DFT results

* SbBSeS<sub>3</sub> (P-1, triclinic): r²SCAN+rVV10 total magnetic moment per atom 0.00 μB per atom
* ReRhP2 (P21/m): r²SCAN+rVV10 total magnetic moment per atom 0.00 μB per atom
* InGeTe (R-3m, rhombohedral): optB86b-vdW total magnetic moment per atom 0.00 μB per atom
* LuAl3O6 (C2/c): r²SCAN+rVV10 total magnetic moment per atom 0.00 μB per atom
* AgF2 (Cmce): r²SCAN total magnetic moment per atom 0.00 μB per atom
* Ta<sub>6</sub>IrAu (Pm-3, cubic): r²SCAN total magnetic moment per atom 0.00 μB per atom
* MnFeAl<sub>10</sub> (P312, trigonal): r²SCAN total magnetic moment per atom 0.00 μB per atom
* Co<sub>3</sub>ZrO<sub>5</sub> (P2<sub>1</sub>/c, monoclinic): r²SCAN+U total magnetic moment per atom 0.00 μB per atom
* Cu<sub>3</sub>Fe<sub>3</sub>Sc<sub>5</sub>CrO<sub>15</sub> (P31m, trigonal): r²SCAN+U (remark: the magnetic order is undecided) total magnetic moment per atom 0.07 μB per atom
* HfV<sub>2</sub>O<sub>5</sub> (Cc, monoclinic): r²SCAN+U total magnetic moment per atom 0.10 μB per atom
* Ba<sub>3</sub>YN<sub>3</sub> (Cm, monoclinic): r²SCAN total magnetic moment per atom 0.00 μB per atom
* Ga<sub>7</sub>C (Fmm2, orthorhombic): r²SCAN total magnetic moment per atom 0.00 μB per atom
* tantalum (Ta) (P6/mmm, hexagonal): r²SCAN (remark: the magnetic order is undecided) total magnetic moment per atom 0.03 μB per atom
* SrPt (Cmcm): r²SCAN total magnetic moment per atom 0.00 μB per atom
* Zn<sub>3</sub>ZrS<sub>5</sub> (P6<sub>3</sub>/mmc, hexagonal): r²SCAN+rVV10 total magnetic moment per atom 0.00 μB per atom
* YTaF<sub>8</sub> (Pm-3m, cubic): r²SCAN+rVV10 total magnetic moment per atom 0.00 μB per atom
* La<sub>3</sub>Ag<sub>3</sub>Al<sub>2</sub> (Cm, monoclinic): r²SCAN total magnetic moment per atom 0.00 μB per atom
* Cu4Si3 (P-4m2): r²SCAN total magnetic moment per atom 0.00 μB per atom
* SrMnGeO5 (Pnnm): r²SCAN+U total magnetic moment per atom 0.00 μB per atom
* K4Al14Sb9 (R3): r²SCAN total magnetic moment per atom 0.00 μB per atom
* Ag<sub>2</sub>GaAlO<sub>4</sub> (P2/c, monoclinic): r²SCAN total magnetic moment per atom 0.00 μB per atom
* NiTe<sub>3</sub> (R-3, rhombohedral): r²SCAN+rVV10 total magnetic moment per atom 0.00 μB per atom
* iron trigallide (FeGa<sub>3</sub>) (P4<sub>2</sub>/mnm, tetragonal): r²SCAN total magnetic moment per atom 0.00 μB per atom
* FeNiAs<sub>2</sub> (P2<sub>1</sub>/m, monoclinic): r²SCAN total magnetic moment per atom 0.00 μB per atom